Calculations on Ta at the Np position (next to 4 O and 2 S) in Np4O3S in Pm-3m, cubic (Ta doping level: 25%) with TASK (remark: doubtful) yield a density of states N(E) averaged over approximately E_F ± 0.4 eV of 0.737 states/eV per atom and a spin polarisation of the electronic states near the Fermi level of 67.49 %.
Calculations on Zr at the vanadium position in MoTa2V3 in R-3m, rhombohedral (1 out of 12) with DFT-PBEsol (remark: doubtful: the average over energy may be far from the value at the Fermi level itself, and can even change the other way) yield a density of states N(E) averaged over approximately E_F ± 0.4 eV of 0.805 states/eV per atom.
Calculations on CoNb3Ta5 in Imm2, orthorhombic with DFT-PBEsol yield a density of states N(E) averaged over approximately E_F ± 0.4 eV of 0.975 states/eV per atom and an energy relative to the composition-weighted average of Ta8Co and Nb8Co in their I4/mmm forms of 2.896 meV/atom.
With DFT-PBEsol, we obtain for a neutral missing Cs atom in CsPrS2 in P6_3/mmc, hexagonal (periodic cell with 32 atoms) a density of states N(E) averaged over approximately E_F ± 0.4 eV of 1.451 states/eV per atom, a spin polarisation of the electronic states near the Fermi level of 99.98 %, a net spin magnetic moment per cell of 15 μB and a largest local magnetic moment (spin contribution) of 1.909 μB.
Calculations on Ga at the In position in InTi2 in Cmcm, orthorhombic (1 out of 12) with DFT (LDA) yield a density of states N(E) averaged over approximately E_F ± 0.4 eV of 1.152 states/eV per atom.
Calculations on a neutral missing O atom (next to 3 Cu and 1 Mg) in Cu2MgO4 in Imma, orthorhombic (periodic cell with 28 atoms) with DFT-PBEsol yield a density of states N(E) averaged over approximately E_F ± 0.4 eV of 0.658 states/eV per atom, a spin polarisation of the electronic states near the Fermi level of -14.33 %, a net spin magnetic moment per cell of 2.418 μB and a largest local magnetic moment (spin contribution) of 0.538 μB.
Calculations on Mn at the Ru position in rocksalt HRu (1 out of 16) with DFT-HSE06 yield a density of states N(E) averaged over approximately E_F ± 0.4 eV of 0.410 states/eV per atom, a spin polarisation of the electronic states near the Fermi level of -8.72 %, a net spin magnetic moment per cell of 2.805 μB and a largest local magnetic moment (spin contribution) of 3.841 μB.
With DFT-r2SCAN, we obtain for a neutral missing Zn atom in Rh3W2Zn in P4/mmm, tetragonal (periodic cell with 24 atoms) a density of states N(E) averaged over approximately E_F ± 0.4 eV of 0.655 states/eV per atom.